First-principles data

r²SCAN run on trigonal Ni-Al compound Ni2Al3 (P-3m1), S bound to the Al vacancy, the lowest of the inequivalent Al sites, S next to 5 Ni and 6 Al finished: shortest S-Ni interatomic distance = 2.36 angstrom, shortest S-Al interatomic distance = 2.78 angstrom, d(S–V_Al) with the vacancy at the nearest ideal Al site = 0.02 angstrom